DFT results

[r2SCAN] triclinic Mo₃Na₂Se₄ (#2): bulk modulus B = 40 GPa
[PBEsol] Ta3Re4Al (I4/mmm): bulk modulus B = 281 GPa